Calculated properties

According to r2SCAN+rVV10, a trigonal Ta2C (0001)/trigonal SnS2 (0001) stack has a closest atomic contact across the interface of 2.44 Å and an interface dipole Δ of -0.934 eV.
At the r2SCAN+rVV10 with HSE06 band edges level, R-3c Ga2O3(0001) on P41212 SiO2(101) shows a valence band offset ΔEv (positive if lower in SiO2) of 0.859 eV and a conduction band offset ΔEc (positive if lower in SiO2) of -2.06 eV. As measured, the interface of SiO2 with Ga2O3 has a valence band offset of 1.23 eV (Ga2O3's edge is the higher, ALD-deposited SiO2 film, XPS) and a conduction band offset of 3.1 eV (SiO2's edge is the higher, single crystal, SiO2 by PECVD, XPS Kraut method).
According to an estimate of the branch point (r2SCAN+rVV10), InGaN2 [No. 33] has a charge neutrality level above the VBM of 1.58 eV.
According to r2SCAN+rVV10, a cubic FeCo (110)/perovskite LaLuO3 (100) stack (remark: this method failed a lab check: work of separation) has an ideal work of separation of 1.67 J m⁻².
At the r2SCAN+rVV10 level, a tetragonal CaHCl (001)/tetragonal Bi2O2Se (101) stack shows an ideal work of separation of 0.220 J m⁻², a closest atomic contact across the interface of 3.36 Å and an interface dipole Δ of 0.0563 eV.
At the r²SCAN level, the interface between V and Si (110) shows an energy per unit interface area of -0.0244 J m⁻².
According to r2SCAN+rVV10, Pm-3m FeRh(100) on Fm-3m MgO(100) has a closest atomic contact across the interface of 2.26 Å and an interface dipole Δ of 1.76 eV.
According to r2SCAN+rVV10, a tetragonal SrHBr (001)/cubic Si (100) stack has a closest atomic contact across the interface of 2.60 Å and an interface dipole Δ of -0.707 eV.
At the r²SCAN level, the (311) surface plane of SrLaScSiO6 [No. 216] (remark: may be polar) shows a surface energy of 1.99 J m⁻².
At the PBE0 level, CsBaZn[B(OH)4]F4 [No. 82] shows an Eg (PBE0) of 6.85 eV.
At the r2SCAN+rVV10 with HSE06 band edges level, P-3m1 MgCl2(0001) on R-3m YOF(0001) shows a valence band offset ΔEv (positive if lower in YOF) of -1.86 eV and a conduction band offset ΔEc (positive if lower in YOF) of -1.51 eV.
According to r2SCAN+rVV10, a CsCl-type TbZn (110)/hexagonal GaN (11-20) stack has a closest atomic contact across the interface of 2.13 Å and an interface dipole Δ of -0.968 eV.
At the r2SCAN+rVV10 level, a fcc Pt (100)/tetragonal BiOBr (001) stack shows a closest atomic contact across the interface of 2.52 Å and an interface dipole Δ of 1.05 eV.
According to HSE06 with r2SCAN's spin-orbit shift, a BiTeI/CdPSe3 heterobilayer has a calculated energy gap of CdPSe3 of 2.37 eV and a calculated energy gap of BiTeI of 1.17 eV.
According to r2SCAN+rVV10, Pm-3m TbMg(100) on R-3c InF3(10-14) (remark: this method failed a lab check: work of separation) has an ideal work of separation of 4.79 J m⁻².
According to r2SCAN+rVV10, P42/mnm MgSb2O6(001) on P-421m BaS3(001), fit 2 has an ideal work of separation of 1.28 J m⁻², a closest atomic contact across the interface of 1.59 Å and an interface dipole Δ of 0.492 eV.